compound  space group  system  functional  result
Ge3Si  R-3m  ε_biax = +3% in the (0001) plane  GFN1-xTB (tight binding)  strain energy 17.83 meV/atom; average in-plane stress (tensile positive) 3.786 GPa
HfZrC2  P4/mmm  -4.5% uniaxial strain along [100]  PET-OMAD-S (machine-learned potential)  strain energy 30.45 meV/atom; tension-positive uniaxial stress -18.53 GPa
HfTi3O8  P-4m2  +1% biaxial strain in the (100) plane, other dimensions held  SevenNet-0+D3(BJ) (machine-learned potential)  strain energy 2.958 meV/atom; average in-plane stress (tensile positive) 3.792 GPa
Al2AsP  R3m  ε_biax = -2.4% in the (0001) plane  DFT (PBEsol)  strain energy 14.11 meV/atom; average in-plane stress (tensile positive) -4.423 GPa
Te3Ti2  P-31c  +0.8% uniaxial strain parallel to [0001]  PET-OMat-S (machine-learned potential)  strain energy 0.214 meV/atom; tension-positive uniaxial stress 0.354 GPa
Mo2SSe2Te  Pm  -1% uniaxial strain parallel to [010]  r2SCAN+D3(BJ)  strain energy 1.198 meV/atom; tension-positive uniaxial stress -1.754 GPa
LaLi3Mn2  P6/mmm  +1.2% uniaxial strain parallel to [1-100]  PET-OMat-S (machine-learned potential)  strain energy 0.238 meV/atom; tension-positive uniaxial stress 0.281 GPa
Al4PAs3  Amm2  +2.25% biaxial strain in the (001) plane  DFT (PBE)  strain energy 7.590 meV/atom; average in-plane stress (tensile positive) 2.335 GPa
O2Si  I4/mmm  uniaxially strained by -3% along [100], zero transverse strain  non-SCC DFTB (tight binding)  strain energy 3.710 meV/atom; tension-positive uniaxial stress -1.466 GPa
InGaAl2P4  R3m  -1% biaxial strain in the (0001) plane  PET-OMAD-S (machine-learned potential)  strain energy 2.192 meV/atom; average in-plane stress (tensile positive) -1.653 GPa
HfN2Zr  P-6m2  ε_biax = +0.8% in the (0001) plane  PET-OMat-S (machine-learned potential)  strain energy 2.533 meV/atom; average in-plane stress (tensile positive) 4.210 GPa
AgCuInSn  P3m1  ε_biax = +3% in the (10-10) plane  MACE-MPA-0 (machine-learned potential)  strain energy 7.917 meV/atom; average in-plane stress (tensile positive) 1.831 GPa